1. clean (0001) surface of Ru, reaction WF5* → WF4* + F* (further dissociation; following WF6 → WF5* + F*; the grafted W is bonded to three Ru of the surface), 1.01 nm² simulation cell: RPBE//r2SCAN+rVV10 (remark: not checked against measurements) ΔE‡ -0.06 eV, reverse activation energy 0.42 eV, overall energy barrier (largest rise from any state to a later one) 0.00 eV
2. amorphous HfO2 surface bearing 6.7 OH groups per nm², reaction C3H7Cl2Si* + H* → C3H8 + Cl2Si* at a full inhibitor layer of trichloro(propyl)silane (bound by Si(nPr)Cl3 + H* → SiC3H7Cl2* + HCl; 2.5 per nm²), 1.19 nm² periodic slab model: rev-vdW-DF2//r2SCAN+rVV10 (remark: r2SCAN+rVV10 missed its lab check on layers' densities and losses; a lower path may exist; one patch of a glass that a learned potential made) energy barrier to reaction 2.31 eV
3. Mo(110) (clean surface), reaction FC6H4NH2 → C6H5FN* + H* (by N-H scission), 1.12 nm² periodic slab model: RPBE//r2SCAN+rVV10 (remark: r2SCAN+rVV10 missed its lab check on barriers) activation energy from the adsorbed state 0.86 eV, transition-state energy referenced to the reactants at infinite separation -0.21 eV
4. bare TiN(100) surface, reaction HCOOH → CHO2* + H* (by C-H scission, on the surface's metal atoms), 1.16 nm² periodic slab model: optB88-vdW//r2SCAN+rVV10 (remark: r2SCAN+rVV10 missed its lab check on barriers) activation energy from the adsorbed state 1.13 eV, transition-state energy referenced to the reactants at infinite separation 0.06 eV
5. amorphous-phase Al2SiO5, reaction Si-O + H2O → Si-OH + H-O of one molecule with one Si-O bond, attack on Si with 4 O ligands, at one bond of length 1.57 Å selected for a low TS, leaving O attached to 1 Si and 1 Al at 147° relative to the bond: rev-vdW-DF2 on r2SCAN+rVV10 geometries (remark: barely checked against measurements; a learned potential made the glass; other bonds change too; probably about 0.2 eV too low, to judge by coupled cluster on molecules; the search is unsure in glasses with a metal; includes the molecule's move from another atom, where it may react more easily; the attacked bond doesn't fully break) E_a (from the molecule's lowest state next to the bond) 0.62 eV
6. W(110) (clean surface), reaction Mo(C6H6)2 → Mo(C6H6)* + C6H6* at a full inhibitor layer of acetic acid (bound by AcOH → C2H3O2* + ½ H2; 7.4 per nm²), 1.48 nm² periodic slab model: optB88-vdW//r2SCAN+rVV10 (remark: not checked against measurements; a surface atom is drawn up, over an unknown barrier; from a constrained structure, not a true saddle; includes a rearrangement of the surface; its electronic state is in doubt; the inhibitors move aside, over an unknown barrier) activation energy from the adsorbed state 9.18 eV
7. hydroxylated monoclinic ZrO2(-111), with 4.5 bridging OH per nm², carrying the product of O-H* + RuCp2 → O-Ru(C5H5)* + CpH, reaction Ru(C5H5)* + H2 → RuH(C5H5)* + H* (with that H on an atom that held the fragment), 1.33 nm² cell: HSE06-D3(BJ)//r2SCAN+rVV10 (remark: not checked against measurements; a lower path may exist; the precursor's own reaction is doubtful) activation energy from the adsorbed state 0.88 eV, transition-state energy referenced to the reactants at infinite separation 0.78 eV
8. amorphous Al2O3 surface bearing 7.2 OH groups per nm², reaction C4H11O3Si* + H* → C4H10 + H2O3Si* at a full inhibitor layer of butyltrihydroxysilane (bound by Si(nBu)(OH)3 + OH* → SiC4H11O3* + H2O; 3.6 per nm²), 1.11 nm² periodic slab model: HSE06-D3(BJ)//r2SCAN+rVV10 (remark: r2SCAN+rVV10 missed its lab check on layers' densities and losses; a higher saddle may lie on the way; one patch of a glass that a learned potential made; the slab has a lower form) energy barrier to reaction 2.13 eV
9. α-cristobalite SiO2(101) surface with 4.9 single silanols/nm², etch step (*O)3Sn(OH) + HF(g) + H2O(g) → (*O)3SnF + H2O(g) + H2O(g) (HF replacing OH, with H2O as the proton's relay; Sn in place of the reacting Si atom), lateral cell size: 1.63 nm²: HSE06-D3(BJ)//r2SCAN+rVV10 with a ωB97M-V cluster correction (remark: r2SCAN+rVV10 missed its lab check on barriers; a barrierless path may exist; a higher saddle may lie on the way; a lower adsorbed state, with the proton already passed, may exist; the saddle covers only a later part of the step) activation barrier relative to the adsorbed reactants 0.23 eV, max(E_later − E_earlier) over all pairs of states on the reaction pathway, desorption included 1.42 eV
10. H-covered GaN(0001)-(2×2) surface with N adatoms, reaction Al(CH3)3(g) + H* → Al(CH3)2* + CH4(g) (exchange with a surface group; the molecule's C atom bonds to the surface group's H atom, and the rest of the molecule stays on the surface) at a surface N adatom, 1.05 nm² simulation cell: RPBE//r2SCAN+rVV10 (remark: not checked against measurements; a lower path may exist) activation barrier relative to the adsorbed state 0.82 eV, apparent barrier referenced to separated reactants 0.85 eV, ΔE‡_rev (adsorbed products) 1.60 eV, max(E_j − E_i) over all states i and later states j of the reaction path, including the desorbed state 0.85 eV
11. amorphous SiO2 with one OH group per six Si atoms (Si36O75H6 model), reaction Si-O + H2 → Si-H + H-O of one molecule with one Si-O bond, for the bond with the lowest-energy transition state found: rev-vdW-DF2 on r2SCAN+rVV10 geometries (remark: barely checked against measurements; the glass is a bond-switching model; probably about 0.2 eV too low, to judge by coupled cluster on molecules) E_a (from the molecule's lowest state next to the bond) 2.16 eV
12. amorphous TiO2 surface bearing 4.1 OH groups per nm², reaction BuPO3H2* → BuPO3H2 at a full inhibitor layer of butylphosphonic acid (bound by BuPO3H2 + OH* → PC4H10O3* + H2O; 3.4 per nm²), 1.46 nm² periodic slab model: ωB97M-V//r2SCAN+rVV10 (remark: r2SCAN+rVV10 missed its lab check on layers' densities and losses; from a constrained structure, not a true saddle; one patch of a glass that a learned potential made) energy barrier to reaction 0.05 eV
13. clean AlN(11-20), reaction In (adatom) + Al (top layer) → In (top layer) + Al (adatom) (an adatom's exchange into the top layer), 1.07 nm² cell: rev-vdW-DF2//r2SCAN+rVV10 (remark: not checked against measurements) activation energy from an intermediate 3.20 eV, reverse barrier from an intermediate 0.31 eV
14. Si(100)-2×1:Cl, with a single Cl on every dimer atom, reaction Ru(dmbd)(CO)3 → Ru(dmbd)(CO)2* + CO (Ru(dmbd)(CO)3 = tricarbonyl(2,3-dimethylbutadiene)ruthenium), 1.18 nm² periodic slab model: optB88-vdW//r2SCAN+rVV10 (remark: r2SCAN+rVV10 missed its lab check on barriers; the saddle may be that of another motion) activation energy from the adsorbed state 1.72 eV, transition-state energy referenced to the reactants at infinite separation 1.03 eV
15. a-Si3N4 with 4.3 NH2/nm² and 4.3 NH/nm², reaction N-H* + SiH2(NEt2)2 → N-SiH(NEt2)2* + H2 (SiH2(NEt2)2 = bis(diethylamino)silane), 2.33 nm² periodic slab model: rev-vdW-DF2//r2SCAN+rVV10 (remark: r2SCAN+rVV10 missed its lab check on barriers; its edge-sharing tetrahedra may be unusually reactive; one patch of a glass that a learned potential made; the slab has a lower form) activation energy from the adsorbed state 1.46 eV, transition-state energy referenced to the reactants at infinite separation 0.66 eV
16. amorphous-phase HfSiO4, reaction Hf-O + H2O → Hf-OH + H-O of one molecule with one Hf-O bond, scissile bond 2.01 Å, one site picked for a low-lying TS, Hf reaction center bound to 6 O, departing O bound to 1 Si and 1 Hf at 103° from the scissile bond: rev-vdW-DF2 on r2SCAN+rVV10 geometries (remark: barely checked against measurements; a learned potential made the glass; other bonds change too; probably about 0.2 eV too low, to judge by coupled cluster on molecules; the search is unsure in glasses with a metal; next to no barrier is left with zero-point energy; the attacked bond doesn't fully break) E_a (from the molecule's lowest state next to the bond) 0.05 eV
17. amorphous-phase ZrSiO4, reaction Si-O + H2O → Si-OH + H-O of one molecule with one Si-O bond, local environment of one typical 1.67 Å bond: 4 O around the attacked Si, 1 Si and 2 Zr around the leaving O, whose remaining bonds make 126° and 129° with that bond: r2SCAN+rVV10 (remark: barely checked against measurements; a learned potential made the glass; other bonds change too; probably about 0.2 eV too low, to judge by coupled cluster on molecules; the search is unsure in glasses with a metal; includes the molecule's move from another atom, where it may react more easily; the attacked bond doesn't fully break) E_a (from the molecule's lowest state next to the bond) 2.29 eV
18. silicon-rich amorphous SiN:H containing 13 at.% hydrogen (modeled as Si52N56H16), reaction Si-N + H2O → Si-OH + H-N of one molecule with one Si-N bond, at one 1.81 Å bond picked for a low product, with the attacked Si bonded to 1 H, 2 N and 1 Si, and the leaving N to 3 Si at angles of 107° and 133° to the bond: r2SCAN on r2SCAN+rVV10 geometries (remark: barely checked against measurements; the glass is a bond-switching model; probably about 0.2 eV too low, to judge by coupled cluster on molecules) E_a (from the molecule's lowest state next to the bond) 1.01 eV
19. otherwise H-covered Si(001)-2×1, with its top three layers of Ge, reaction Cl* + H* → HCl(g) (recombinative desorption; both atoms leave one Ge atom) with both atoms from the first of two neighbouring top atoms that aren't dimerised (GeH-Cl and GeH-H), 2.36 nm² simulation cell: r2SCAN+rVV10 (remark: this method missed its lab check on barriers) ΔE‡ 1.83 eV, ΔE‡_rev (adsorbed products) 0.64 eV
20. bare Cu(111), reaction BuCHCH2 → C6H11* + H* (by C-H scission; BuCHCH2 = 1-hexene), 0.88 nm² cell: rev-vdW-DF2//r2SCAN+rVV10 (remark: r2SCAN+rVV10 missed its lab check on barriers) activation energy from the adsorbed state 0.97 eV, transition-state energy referenced to the reactants at infinite separation 0.32 eV
21. clean GaAs(001)-c(4×4)β, reaction PH2C(CH3)3(g) → PHC(CH3)3* + H* (dissociative adsorption) at the two atoms of one dimer (bare As and bare As), the dimer is the middle one of its block, 1.28 nm² cell: rev-vdW-DF2//r2SCAN+rVV10 (remark: r2SCAN+rVV10 missed its lab check on barriers) activation barrier relative to the adsorbed state 1.85 eV, apparent barrier referenced to separated reactants 1.39 eV, overall energy barrier (largest rise from any state to a later one) 1.85 eV
22. Pt(111) (clean surface), reaction HfCp2Me2 → Hf(C5H5)Me2* + C5H5* (HfCp2Me2 = bis(cyclopentadienyl)dimethylhafnium), 1.07 nm² periodic slab model: RPBE//r2SCAN+rVV10 (remark: r2SCAN+rVV10 missed its lab check on barriers; a higher saddle may lie on the way; a lower, reacted state exists; its electronic state is in doubt) activation energy from the adsorbed state 0.33 eV
23. otherwise clean Si(001)-2×1, with one C atom in the nearest like top site that isn't bonded to the site, reaction BH2* → BH* + H* (decomposition of an adsorbed fragment; the group's H moves to a surface Si atom that is three or more bonds from its site, and its B atom bonds to a surface Si atom that is bonded to its site) at the two atoms of one dimer (Si-BH2 and Si-H), 2.36 nm² cell: rev-vdW-DF2//r2SCAN+rVV10 (remark: r2SCAN+rVV10 missed its lab check on barriers; the reference surface relaxed to a lower form; the surface rearranged as it relaxed) ΔE‡ 1.13 eV, reverse activation energy 0.68 eV
24. clean ZnO(10-10) (wurtzite), reaction MoO2Cl2 → MoO2Cl* + Cl* (dissociative adsorption), 1.34 nm² simulation cell: RPBE//r2SCAN+rVV10 (remark: r2SCAN+rVV10 missed its lab check on barriers; a lower path may exist) activation barrier relative to the adsorbed state 0.40 eV, apparent barrier referenced to separated reactants -0.60 eV, reverse activation energy 0.76 eV
25. clean (111) surface of Ir, reaction WF5* → WF4* + F* (further dissociation; following WF6 → WF5* + F*; the grafted W is bonded to three Ir of the surface), 1.02 nm² simulation cell: rev-vdW-DF2//r2SCAN+rVV10 (remark: not checked against measurements) activation energy from the start of the reaction path 0.19 eV, reverse activation energy 0.07 eV
26. bare amorphous InGaZnO4, etch step (*F)2(*O)2(*OH)Zn → the surface without it + ZnF2(g) (ZnF2 leaving; once the site has reacted with 2 HF), 1.16 nm² cell: ωB97M-V//r2SCAN+rVV10 (remark: not checked against measurements; one patch of a glass that a learned potential made; other bonds change too; the products lie above the transition state; the saddle covers only part of the step) kinetic barrier 1.20 eV, largest cumulative energy rise from any state to a later one on the reaction and desorption pathway 2.99 eV
27. otherwise H-passivated C(111) diamond surface, reaction C2H2(g) → C2H2* (addition to dangling bonds; one C atom bonds to each site) at two neighbouring top atoms (bare C and bare C), 0.88 nm² simulation cell: RPBE//r2SCAN+rVV10 (remark: r2SCAN+rVV10 missed its lab check on barriers; a spin crossing wasn't calculated; its electronic state is in doubt) activation barrier relative to the adsorbed state 0.14 eV, reverse activation energy 3.88 eV, overall energy barrier (largest rise from any state to a later one) 0.32 eV
28. (110) surface of germanium with every outermost atom terminated by a single hydrogen atom, etch step (*Ge)(*GeH)2GeF + HCl(g) → (*Ge)(*GeH)GeClF + *GeH2 (HCl breaking the Ge-Ge chain bond), lateral cell size: 1.36 nm²: rev-vdW-DF2//r2SCAN+rVV10 (remark: r2SCAN+rVV10 missed its lab check on barriers) activation barrier relative to the adsorbed reactants 1.79 eV, ΔE‡ measured from the separated reactants 1.47 eV, reverse activation energy 1.11 eV
29. AlN(0001) with every outermost Al atom capped, 75% by NH2 and 25% by NH3, reaction N-H* + Hf(NMe2)4 → N-Hf(NMe2)3* + HNMe2 (Hf(NMe2)4 = tetrakis(dimethylamido)hafnium), 1.00 nm² periodic slab model: HSE06-D3(BJ)//r2SCAN+rVV10 (remark: r2SCAN+rVV10 missed its lab check on barriers; crowded by its periodic images; the polar slab has an unscreened field) activation energy from the adsorbed state 0.74 eV, transition-state energy referenced to the reactants at infinite separation -0.06 eV
30. Cu2O(100) surface bearing 5.6 bridging OH groups per nm², representing the native oxide of copper, reaction Ru(EtCp)2 → C14H17Ru* + H* (by C-H scission, and then H2O leaves to the gas, taking the surface's OH with it; Ru(EtCp)2 = bis(ethylcyclopentadienyl)ruthenium), 1.43 nm² periodic slab model: optB88-vdW//r2SCAN+rVV10 (remark: r2SCAN+rVV10 missed its lab check on barriers) activation energy from the adsorbed state 1.66 eV, transition-state energy referenced to the reactants at infinite separation 0.49 eV
31. F-doped silicon oxide (SiOF) with 7 at.% F (amorphous Si36F8O68 model), reaction Si-O + NH3 → Si-NH2 + H-O of one molecule with one Si-O bond, one bond chosen as representative, 1.62 Å long, coordination 4 O at the attacked Si and 2 Si at the leaving O, angle at that O 142°: r2SCAN+rVV10 (remark: barely checked against measurements; the glass is a bond-switching model; other bonds change too; probably about 0.2 eV too low, to judge by coupled cluster on molecules; includes the molecule's move from another atom, where it may react more easily) E_a (from the molecule's lowest state next to the bond) 1.80 eV
32. bare GaP(110), reaction Be (adatom) + Ga (top layer) → Be (top layer) + Ga (adatom) (an adatom's exchange into the top layer), 1.25 nm² simulation cell: r2SCAN+rVV10 (remark: not checked against measurements) activation energy from an intermediate 0.86 eV, reverse barrier from an intermediate 1.71 eV